Relaxed structures from a DFT study of B on Si's site next to C on Si's site in SiC (P63mc)

They can include metastable forms and reference structures, such as a clean host or a free molecule. Learned potentials proposed many of the starting structures, and made any amorphous part.

A periodic cell (BC201Si198, charge +1), relaxed in HSE06:
400
Lattice="15.3638 0 0 -7.6819 13.3055 0 0 0 20.1123" pbc="T T T"
Si -1.536 2.658 0
Si 1.537 2.657 0.003
Si 4.606 2.658 0.002
Si 7.679 2.659 -0.001
Si 10.753 2.659 -0.001
Si 0 5.32 0.001
Si 3.072 5.321 0.002
Si 6.144 5.321 -0.001
Si 1.536 7.983 0.001
Si 4.609 7.984 -0.001
Si -0.004 10.644 -0.001
Si 3.071 10.644 0
Si -1.541 13.303 -0.002
Si 1.533 13.304 0
Si 4.608 13.304 -0.002
C 1.537 2.653 1.894
C 4.605 2.654 1.893
C 7.678 2.656 1.887
C 10.753 2.657 1.886
C 13.828 2.656 1.889
C 0.001 5.316 1.889
C 3.073 5.318 1.891
C 6.143 5.318 1.888
C 9.216 5.318 1.884
C 12.29 5.318 1.885
C -1.538 7.98 1.887
C 1.536 7.981 1.888
C 4.609 7.982 1.888
C 7.68 7.977 1.878
C 10.753 7.978 1.879
C -3.076 10.64 1.883
C -0.005 10.642 1.889
C 3.069 10.643 1.888
C 6.14 10.645 1.881
C 9.214 10.641 1.88
C -4.61 13.299 1.885
C -1.542 13.3 1.889
C 1.531 13.302 1.889
C 4.608 13.302 1.888
C 7.679 13.303 1.883
Si -0.001 1.767 2.521
Si 3.072 1.762 2.526
Si 6.142 1.767 2.519
Si 9.215 1.77 2.515
Si 12.29 1.771 2.515
Si -1.537 4.43 2.515
Si 1.537 4.427 2.519
Si 4.608 4.428 2.519
Si 7.68 4.43 2.513
Si 10.753 4.431 2.512
Si -3.075 7.091 2.511
Si 0 7.091 2.514
Si 3.072 7.093 2.516
Si 6.144 7.092 2.513
Si 9.216 7.092 2.508
Si -4.612 9.751 2.503
Si -1.541 9.753 2.516
Si 1.532 9.756 2.517
Si 4.607 9.757 2.516
Si 7.672 9.751 2.498
Si -6.149 12.418 2.507
Si -3.077 12.411 2.518
Si -0.006 12.416 2.52
Si 3.07 12.417 2.516
Si 6.146 12.417 2.517
C 3.072 1.748 4.431
C 0.001 1.763 4.42
C 6.141 1.764 4.415
C 9.215 1.769 4.408
C 12.29 1.77 4.409
C -1.535 4.428 4.41
C 1.54 4.421 4.415
C 4.608 4.422 4.416
C 7.68 4.428 4.407
C 10.754 4.43 4.406
C -3.075 7.089 4.407
C 0.003 7.087 4.407
C 3.074 7.092 4.41
C 6.145 7.09 4.411
C 9.215 7.09 4.404
C -4.618 9.747 4.395
C -1.546 9.749 4.414
C 7.664 9.746 4.384
C 1.53 9.756 4.413
C 4.607 9.758 4.414
C -6.152 12.414 4.399
C -3.08 12.403 4.419
C -0.011 12.416 4.418
C 3.069 12.417 4.411
C 6.148 12.417 4.418
Si 1.539 2.645 5.043
Si 4.606 2.645 5.043
Si 7.679 2.653 5.029
Si 10.753 2.655 5.027
Si 13.827 2.654 5.032
Si 0.004 5.312 5.028
Si 3.074 5.316 5.03
Si 6.145 5.314 5.028
Si 9.217 5.314 5.022
Si 12.291 5.314 5.027
Si -1.534 7.971 5.024
Si 1.536 7.979 5.027
Si 4.609 7.981 5.027
Si 7.682 7.98 5.02
Si 10.751 7.975 5.02
Si -3.088 10.629 5.032
Si -0.011 10.641 5.034
Si 3.067 10.644 5.031
Si 6.145 10.644 5.031
Si 9.196 10.635 4.971
Si -7.676 13.298 5.049
Si -1.55 13.299 5.045
Si 1.53 13.302 5.031
Si 4.607 13.304 5.031
Si -4.616 13.273 5.052
C 9.17 10.623 6.826
C 12.293 -0.001 6.919
C 1.548 2.638 6.934
C 4.6 2.637 6.935
C 7.676 2.652 6.917
C 10.753 2.655 6.914
C 13.832 2.651 6.92
C 0.01 5.307 6.916
C 3.078 5.32 6.918
C 6.148 5.317 6.92
C 9.218 5.315 6.911
C 12.292 5.315 6.917
C -1.527 7.963 6.91
C 1.54 7.98 6.915
C 4.614 7.984 6.917
C 7.689 7.985 6.925
C 10.75 7.977 6.919
C -3.105 10.613 6.937
C -0.022 10.641 6.925
C 3.067 10.646 6.92
C 6.152 10.648 6.933
C -1.566 13.298 6.943
C 1.525 13.303 6.919
C -4.624 13.233 6.972
C -7.664 13.293 6.961
Si 7.664 0.878 7.55
Si 10.75 0.882 7.544
Si 0.009 3.532 7.545
Si 6.142 3.538 7.543
Si 9.215 3.539 7.54
Si 12.292 3.538 7.542
Si -1.526 6.19 7.541
Si 1.541 6.205 7.543
Si 4.613 6.209 7.541
Si 7.69 6.209 7.532
Si 10.752 6.201 7.537
Si -3.057 8.834 7.542
Si 0.002 8.863 7.542
Si 3.075 8.871 7.541
Si 6.148 8.873 7.537
Si 9.224 8.905 7.5
Si -4.698 11.418 7.535
Si 1.521 11.53 7.544
Si 4.608 11.533 7.544
Si 1.57 0.868 7.6
Si 4.565 0.86 7.596
Si 13.836 0.876 7.552
Si 3.075 3.548 7.551
Si -1.574 11.52 7.552
Si 7.706 11.509 7.57
C 7.639 0.875 9.44
C 10.753 0.881 9.436
C 13.876 0.855 9.441
C 0.017 3.526 9.437
C 9.215 3.547 9.434
C 12.296 3.538 9.435
C 3.079 3.568 9.442
C 6.152 3.559 9.436
C -1.515 6.178 9.434
C 1.545 6.213 9.436
C 4.623 6.223 9.435
C 10.748 6.225 9.431
C 7.724 6.262 9.428
C -3.004 8.79 9.432
C 0.015 8.867 9.434
C 3.09 8.877 9.434
C 6.176 8.89 9.431
C 9.413 9.173 9.415
C -4.979 10.793 9.414
C -1.644 11.516 9.442
C 1.511 11.53 9.436
C 4.632 11.535 9.436
C 1.678 0.843 9.511
C 4.48 0.856 9.506
C 7.838 11.446 9.521
Si 9.199 -0.001 10.058
Si 12.305 0.001 10.059
Si -1.522 2.646 10.059
Si 1.558 2.668 10.072
Si 4.603 2.682 10.07
Si 7.678 2.655 10.059
Si 10.755 2.657 10.057
Si -3.063 5.318 10.056
Si 0.019 5.305 10.06
Si 3.081 5.337 10.06
Si 6.156 5.345 10.058
Si 9.23 5.322 10.058
Si -1.486 7.942 10.061
Si -4.553 7.995 10.068
Si 1.552 7.988 10.057
Si 4.621 7.992 10.059
Si 7.681 8.028 10.07
Si -3.137 10.52 10.087
Si -0.039 10.64 10.057
Si 3.072 10.65 10.056
Si 6.175 10.655 10.072
Si -7.599 13.29 10.083
Si -1.607 13.301 10.073
B 3.079 0.447 10.222
C 9.109 10.724 10.15
C 9.187 10.667 11.742
C 3.077 0.038 11.792
C -0.005 0.017 11.946
C 6.143 0.006 11.944
C 9.212 0.004 11.941
C 12.29 0.007 11.941
C -1.535 2.666 11.942
C 1.54 2.678 11.95
C 4.616 2.682 11.948
C 7.683 2.666 11.942
C 10.754 2.664 11.942
C -3.07 5.326 11.939
C 0.007 5.325 11.944
C 3.08 5.335 11.944
C 6.158 5.339 11.938
C 9.223 5.327 11.939
C -4.602 7.987 11.935
C -1.526 7.981 11.943
C 1.543 7.989 11.942
C 4.619 7.995 11.939
C 7.709 8.011 11.924
C -3.091 10.643 11.939
C -0.013 10.648 11.938
C 3.068 10.652 11.939
C 6.135 10.656 11.943
Si -4.638 9.771 12.52
Si 7.681 9.79 12.537
Si -6.134 12.448 12.483
Si -3.089 12.443 12.52
Si 0.002 1.789 12.574
Si 3.077 1.796 12.562
Si 6.147 1.782 12.573
Si 9.218 1.777 12.573
Si 12.291 1.78 12.573
Si -1.532 4.44 12.571
Si 1.543 4.448 12.579
Si 7.687 4.439 12.572
Si 10.759 4.436 12.572
Si 4.616 4.453 12.576
Si -3.062 7.097 12.572
Si 0.009 7.098 12.577
Si 3.078 7.106 12.574
Si 6.152 7.11 12.564
Si 9.231 7.097 12.566
Si -1.541 9.757 12.571
Si 1.531 9.764 12.568
Si 4.602 9.767 12.572
Si -0.005 12.422 12.57
Si 3.069 12.426 12.57
Si 6.142 12.431 12.571
C 3.074 1.774 14.45
C -4.632 9.768 14.419
C 7.692 9.774 14.43
C -6.134 12.417 14.398
C -3.084 12.427 14.423
C 0.002 1.781 14.46
C 6.146 1.78 14.46
C 9.218 1.778 14.463
C 12.292 1.779 14.462
C -1.534 4.44 14.461
C 1.541 4.442 14.466
C 4.613 4.445 14.463
C 7.684 4.439 14.46
C 10.756 4.439 14.461
C -3.073 7.101 14.458
C 0.003 7.1 14.465
C 3.077 7.104 14.463
C 6.154 7.108 14.452
C 9.219 7.099 14.451
C -1.543 9.761 14.456
C 1.533 9.763 14.459
C 4.608 9.764 14.46
C -0.004 12.421 14.459
C 3.071 12.424 14.46
C 6.145 12.426 14.456
Si 0.008 0.002 15.061
Si 3.072 0 15.063
Si 6.138 0.002 15.07
Si 9.216 0.003 15.084
Si 12.29 0.005 15.083
Si -1.536 2.666 15.085
Si 1.538 2.666 15.082
Si 4.611 2.666 15.08
Si 7.682 2.664 15.085
Si 10.755 2.664 15.085
Si -3.072 5.326 15.084
Si 0.002 5.326 15.088
Si 3.076 5.33 15.088
Si 6.15 5.33 15.083
Si 9.22 5.325 15.082
Si -4.612 7.992 15.068
Si -1.536 7.987 15.083
Si 1.538 7.989 15.086
Si 4.612 7.991 15.083
Si 7.688 7.995 15.071
Si -0.005 10.648 15.082
Si -6.146 10.658 15.064
Si -3.085 10.653 15.055
Si 3.069 10.65 15.083
Si 6.147 10.653 15.073
C -3.08 10.647 16.948
C 0.005 0 16.952
C 3.069 0.001 16.953
C 6.14 0 16.958
C 9.216 0.001 16.969
C 12.29 0.002 16.967
C -1.535 2.663 16.969
C 1.538 2.663 16.967
C 4.607 2.664 16.965
C 7.68 2.663 16.969
C 10.754 2.663 16.97
C -3.072 5.324 16.968
C 0.001 5.324 16.972
C 3.074 5.326 16.972
C 6.146 5.327 16.967
C 9.218 5.325 16.965
C -4.61 7.99 16.955
C -1.537 7.985 16.967
C 1.537 7.986 16.971
C 4.611 7.986 16.967
C 7.683 7.99 16.957
C -0.003 10.645 16.967
C 3.071 10.646 16.968
C 6.147 10.646 16.959
C -6.147 10.651 16.951
Si 1.537 0.888 17.592
Si 4.606 0.888 17.591
Si 7.678 0.887 17.595
Si 10.753 0.888 17.599
Si 13.83 0.887 17.591
Si 0.001 3.549 17.6
Si 9.217 3.55 17.598
Si 12.291 3.549 17.599
Si 3.073 3.55 17.6
Si 6.144 3.55 17.598
Si -1.536 6.211 17.599
Si 1.537 6.211 17.601
Si 4.61 6.212 17.6
Si 7.682 6.213 17.593
Si 10.755 6.213 17.592
Si -3.074 8.874 17.589
Si -0.001 8.872 17.599
Si 3.073 8.873 17.599
Si 6.146 8.874 17.593
Si 9.218 8.876 17.587
Si -4.611 11.534 17.587
Si -1.542 11.532 17.589
Si 1.533 11.532 17.598
Si 4.608 11.533 17.594
Si 7.682 11.535 17.589
C 1.536 0.885 19.486
C 4.606 0.886 19.485
C 7.677 0.885 19.489
C 10.752 0.885 19.491
C 13.828 0.885 19.485
C 0.001 3.546 19.492
C 3.072 3.547 19.493
C 6.142 3.547 19.491
C 9.216 3.547 19.49
C 12.291 3.546 19.491
C -1.536 6.208 19.491
C 1.536 6.209 19.493
C 4.608 6.21 19.492
C 7.681 6.209 19.485
C 10.754 6.209 19.485
C -3.074 8.871 19.483
C -0.001 8.87 19.491
C 3.072 8.87 19.491
C 6.145 8.871 19.486
C 9.217 8.871 19.48
C -4.611 11.531 19.481
C -1.54 11.53 19.484
C 1.533 11.53 19.491
C 4.607 11.531 19.486
C 7.68 11.532 19.482
Si 15.362 -0.001 20.108
Si -3.073 5.321 20.11
Si 9.217 5.321 20.108
Si -1.538 7.983 20.11
Si 7.681 7.982 20.104
Si 10.753 7.982 20.103
Si -3.075 10.644 20.106
Si 6.143 10.646 20.106
Si 9.216 10.644 20.103
Si -4.61 13.304 20.108

A periodic cell (BC201Si198, net moment 1 μB), relaxed in HSE06:
400
Lattice="15.3638 0 0 -7.6819 13.3055 0 0 0 20.1123" pbc="T T T"
Si 9.217 -0.001 -0.001
Si -1.535 2.659 -0.002
Si 1.536 2.659 0
Si 4.607 2.659 -0.001
Si 7.68 2.66 -0.002
Si 10.755 2.66 -0.001
Si -3.073 5.322 -0.002
Si 0 5.322 0.001
Si 3.072 5.322 0.001
Si 6.145 5.322 -0.001
Si -1.539 7.984 -0.001
Si 1.535 7.984 0.001
Si 4.609 7.984 0
Si -0.003 10.645 -0.001
Si 3.073 10.644 -0.001
C -1.535 2.658 1.887
C 1.536 2.657 1.89
C 4.607 2.658 1.888
C 7.68 2.659 1.886
C 10.754 2.659 1.886
C 0 5.32 1.888
C 3.072 5.32 1.889
C 6.144 5.321 1.887
C 9.217 5.321 1.884
C 12.29 5.321 1.886
C -1.539 7.983 1.888
C 1.535 7.983 1.888
C 4.609 7.984 1.888
C 7.681 7.981 1.881
C 10.753 7.982 1.882
C -3.075 10.643 1.883
C -0.003 10.645 1.889
C 3.072 10.644 1.888
C 6.144 10.645 1.884
C 9.217 10.643 1.882
C -7.682 13.304 1.884
C -4.61 13.303 1.884
C -1.54 13.304 1.886
C 1.534 13.304 1.888
C 4.611 13.303 1.887
Si 0.001 1.769 2.521
Si 3.072 1.768 2.521
Si 6.143 1.771 2.518
Si 9.217 1.773 2.515
Si 12.291 1.772 2.516
Si -1.537 4.432 2.516
Si 1.536 4.431 2.519
Si 4.608 4.432 2.518
Si 7.681 4.433 2.514
Si 10.754 4.434 2.514
Si -3.076 7.095 2.517
Si -0.002 7.095 2.516
Si 3.072 7.096 2.516
Si 6.145 7.095 2.516
Si 9.217 7.096 2.514
Si -4.61 9.755 2.511
Si -1.541 9.757 2.518
Si 1.534 9.758 2.517
Si 4.609 9.758 2.518
Si 7.678 9.754 2.509
Si -6.147 12.417 2.513
Si -3.075 12.416 2.518
Si -0.004 12.419 2.519
Si 3.072 12.418 2.517
Si 6.148 12.418 2.52
C 0.002 1.766 4.418
C 3.072 1.762 4.419
C 6.142 1.771 4.412
C 9.217 1.773 4.407
C 12.291 1.772 4.408
C -1.537 4.431 4.41
C 1.536 4.428 4.413
C 4.607 4.429 4.413
C 7.68 4.432 4.407
C 10.753 4.433 4.407
C -3.078 7.095 4.412
C -0.002 7.094 4.409
C 3.071 7.096 4.409
C 6.146 7.094 4.411
C 9.216 7.094 4.408
C -4.612 9.753 4.402
C -1.544 9.757 4.415
C 1.532 9.759 4.412
C 4.61 9.76 4.413
C 7.676 9.751 4.399
C -6.146 12.414 4.406
C -3.076 12.413 4.413
C -0.007 12.42 4.416
C 3.072 12.419 4.41
C 6.151 12.418 4.418
Si 6.135 0.001 5.043
Si 9.215 0 5.032
Si 12.293 -0.001 5.033
Si 1.538 2.651 5.041
Si 4.606 2.653 5.04
Si 7.68 2.658 5.03
Si 10.754 2.659 5.028
Si 13.828 2.656 5.033
Si 0 5.318 5.031
Si 3.072 5.32 5.031
Si 6.144 5.319 5.031
Si 9.216 5.319 5.028
Si 12.289 5.319 5.03
Si -1.54 7.981 5.031
Si 1.534 7.983 5.03
Si 4.609 7.983 5.03
Si 7.683 7.983 5.034
Si 10.748 7.983 5.036
Si -3.084 10.642 5.039
Si -0.007 10.646 5.035
Si 3.072 10.646 5.032
Si 6.151 10.644 5.038
Si 9.211 10.637 5.009
Si -4.612 13.29 5.044
Si -7.672 13.298 5.052
C 6.125 0.003 6.938
C 9.213 0.001 6.919
C 1.543 2.648 6.931
C 4.602 2.649 6.93
C -1.533 2.652 6.92
C 7.679 2.658 6.916
C 10.755 2.658 6.914
C 0.001 5.316 6.917
C 3.072 5.323 6.917
C 6.144 5.319 6.918
C 9.216 5.319 6.913
C 12.288 5.319 6.918
C -1.54 7.979 6.917
C 1.533 7.985 6.916
C 4.608 7.984 6.916
C 7.685 7.985 6.927
C 10.743 7.987 6.93
C -3.095 10.64 6.935
C -0.013 10.648 6.923
C 3.073 10.647 6.92
C 6.158 10.645 6.932
C 9.203 10.629 6.874
C -4.615 13.272 6.938
C 4.615 13.304 6.918
C -7.659 13.293 6.956
Si 7.671 0.885 7.549
Si 10.757 0.884 7.544
Si 0.005 3.539 7.545
Si 6.142 3.542 7.544
Si 9.217 3.544 7.542
Si 12.293 3.542 7.544
Si 3.073 3.551 7.55
Si -1.537 6.204 7.544
Si 1.535 6.21 7.544
Si 4.609 6.21 7.544
Si 7.684 6.21 7.543
Si 10.749 6.21 7.544
Si -0.006 8.871 7.545
Si 3.071 8.872 7.544
Si 6.145 8.868 7.549
Si 1.53 11.532 7.545
Si 4.618 11.531 7.546
Si 1.573 0.875 7.593
Si 4.571 0.872 7.588
Si 13.843 0.874 7.552
Si -3.077 8.864 7.551
Si 9.211 8.899 7.566
Si -4.668 11.491 7.568
Si -1.56 11.532 7.553
Si 7.718 11.504 7.577
C 13.887 0.847 9.44
C 7.653 0.882 9.439
C 10.763 0.88 9.436
C 0.012 3.532 9.436
C 6.144 3.547 9.436
C 9.219 3.545 9.435
C 12.298 3.539 9.436
C 3.075 3.564 9.44
C -1.533 6.199 9.435
C 1.535 6.214 9.436
C 4.611 6.215 9.436
C 7.696 6.231 9.434
C 10.74 6.229 9.434
C -3.066 8.849 9.44
C -0.006 8.874 9.436
C 3.072 8.873 9.435
C 6.142 8.867 9.438
C -4.833 11.185 9.447
C -1.598 11.533 9.441
C 1.529 11.532 9.436
C 4.648 11.528 9.435
C 1.679 0.845 9.501
C 4.488 0.85 9.498
C 9.206 9.036 9.497
C 7.871 11.415 9.502
Si 6.09 0.003 10.068
Si 9.209 0 10.056
Si -1.519 2.64 10.056
Si 1.556 2.66 10.066
Si 4.599 2.668 10.065
Si 7.679 2.658 10.057
Si 10.758 2.656 10.056
Si 0.006 5.315 10.057
Si 3.074 5.333 10.058
Si 6.149 5.333 10.056
Si 9.218 5.324 10.056
Si 12.288 5.325 10.055
Si -4.625 8.018 10.06
Si -1.532 7.974 10.059
Si 1.534 7.99 10.056
Si 4.608 7.987 10.057
Si 7.686 8.018 10.063
Si -3.13 10.616 10.079
Si -0.026 10.649 10.056
Si 3.084 10.647 10.054
Si 6.201 10.633 10.061
C 9.207 10.607 10.054
Si -7.579 13.258 10.069
Si 4.635 13.299 10.056
B 3.084 0.386 10.197
C -6.143 10.639 11.714
C 3.083 0.035 11.794
C 0.005 0.003 11.937
C 6.149 0.008 11.943
C 9.218 0.002 11.941
C 12.297 0.001 11.94
C -1.532 2.659 11.94
C 1.539 2.673 11.945
C 4.613 2.676 11.946
C 7.683 2.664 11.942
C 10.757 2.661 11.941
C -3.073 5.322 11.939
C 0.001 5.325 11.942
C 3.073 5.33 11.944
C 6.148 5.329 11.941
C 9.219 5.322 11.94
C -4.609 7.98 11.937
C -1.536 7.985 11.942
C 1.535 7.988 11.941
C 4.608 7.987 11.941
C 7.681 7.984 11.939
C -3.077 10.649 11.943
C -0.005 10.649 11.939
C 3.075 10.648 11.939
C 6.147 10.645 11.937
Si -4.628 9.766 12.512
Si 7.701 9.771 12.514
Si -6.12 12.418 12.458
Si -3.086 12.443 12.521
Si 0.006 1.775 12.565
Si 3.075 1.784 12.555
Si 6.147 1.781 12.57
Si 9.219 1.776 12.57
Si 12.294 1.774 12.569
Si -1.535 4.435 12.567
Si 1.537 4.443 12.573
Si 4.611 4.446 12.572
Si 7.683 4.438 12.57
Si 10.755 4.435 12.569
Si -3.072 7.097 12.567
Si 0 7.099 12.571
Si 3.072 7.102 12.572
Si 6.145 7.102 12.569
Si 9.218 7.097 12.564
Si -1.54 9.761 12.568
Si 1.535 9.763 12.566
Si 4.612 9.76 12.566
Si -0.002 12.422 12.568
Si 3.075 12.422 12.567
Si 6.153 12.419 12.561
C 3.073 1.771 14.447
C -4.624 9.764 14.419
C 7.698 9.769 14.422
C -6.13 12.408 14.389
C -3.08 12.428 14.427
C 0.003 1.775 14.455
C 6.146 1.779 14.459
C 9.219 1.776 14.462
C 12.293 1.775 14.46
C -1.535 4.436 14.459
C 1.538 4.439 14.463
C 4.609 4.44 14.463
C 7.682 4.437 14.461
C 10.755 4.436 14.461
C -3.073 7.098 14.458
C 0 7.099 14.462
C 3.073 7.101 14.463
C 6.146 7.101 14.459
C 9.218 7.095 14.454
C -1.539 9.76 14.457
C 1.536 9.761 14.459
C 4.612 9.76 14.458
C -0.001 12.421 14.459
C 3.074 12.421 14.459
C 6.148 12.421 14.451
Si 6.14 0.002 15.069
Si 9.218 0.001 15.081
Si 12.294 0.001 15.078
Si -1.534 2.661 15.08
Si 1.538 2.662 15.076
Si 4.609 2.663 15.077
Si 7.682 2.663 15.082
Si 10.756 2.662 15.082
Si -3.072 5.324 15.081
Si 0 5.324 15.083
Si 3.073 5.326 15.085
Si 6.146 5.327 15.083
Si 9.219 5.323 15.08
Si -4.612 7.99 15.065
Si -1.538 7.986 15.08
Si 1.536 7.987 15.083
Si 4.61 7.987 15.082
Si 7.686 7.992 15.065
Si -0.002 10.647 15.08
Si 3.074 10.647 15.08
Si 6.154 10.647 15.064
Si -6.142 10.652 15.057
Si -3.083 10.652 15.054
Si -7.669 13.299 15.051
Si -4.611 13.301 15.057
C -6.145 10.649 16.949
C -3.077 10.647 16.949
C -7.674 13.302 16.947
C 3.07 -0.001 16.95
C 6.142 0 16.959
C 9.218 0 16.968
C 12.293 0 16.965
C -1.534 2.661 16.966
C 1.538 2.662 16.964
C 4.607 2.662 16.964
C 7.681 2.662 16.968
C 10.755 2.661 16.969
C -3.072 5.323 16.967
C 0 5.323 16.97
C 3.073 5.324 16.971
C 6.145 5.324 16.969
C 9.218 5.324 16.966
C -4.61 7.989 16.955
C -1.537 7.985 16.967
C 1.536 7.985 16.97
C 4.609 7.985 16.968
C 7.682 7.989 16.956
C -0.001 10.645 16.967
C 3.073 10.645 16.967
C 6.15 10.644 16.955
Si 1.537 0.886 17.588
Si 4.606 0.886 17.588
Si 7.679 0.886 17.594
Si 10.756 0.887 17.597
Si 13.833 0.885 17.588
Si 0.002 3.548 17.596
Si 3.072 3.549 17.597
Si 6.144 3.549 17.596
Si 9.218 3.549 17.597
Si 12.292 3.548 17.597
Si -1.537 6.211 17.598
Si 1.536 6.211 17.599
Si 4.609 6.211 17.599
Si 7.682 6.213 17.592
Si 10.755 6.213 17.591
Si -3.074 8.874 17.588
Si -0.001 8.872 17.598
Si 3.073 8.872 17.598
Si 6.147 8.873 17.592
Si 9.218 8.875 17.585
Si -4.611 11.533 17.585
Si -1.54 11.532 17.588
Si 1.536 11.532 17.597
Si 4.612 11.531 17.591
Si 7.684 11.532 17.586
C 1.536 0.886 19.484
C 4.607 0.886 19.484
C 7.68 0.886 19.488
C 10.755 0.886 19.49
C 13.83 0.885 19.484
C 0.001 3.547 19.49
C 3.072 3.548 19.49
C 6.144 3.548 19.49
C 9.218 3.548 19.49
C 12.292 3.547 19.49
C -1.537 6.21 19.491
C 1.536 6.21 19.492
C 4.608 6.21 19.491
C 7.681 6.21 19.486
C 10.755 6.21 19.485
C -3.074 8.872 19.483
C -0.001 8.871 19.491
C 3.072 8.87 19.491
C 6.145 8.871 19.486
C 9.218 8.872 19.481
C -4.61 11.531 19.481
C -1.539 11.531 19.484
C 1.535 11.531 19.49
C 4.61 11.53 19.486
C 7.682 11.532 19.481
Si 0.001 -0.001 20.108
Si 3.072 -0.001 20.108
Si 6.143 -0.001 20.109
Si 9.218 5.323 20.109
Si -4.61 7.984 20.106
Si 7.682 7.984 20.107
Si -6.146 10.645 20.105
Si -3.075 10.645 20.107
Si 6.146 10.645 20.108
Si 4.611 13.304 20.11
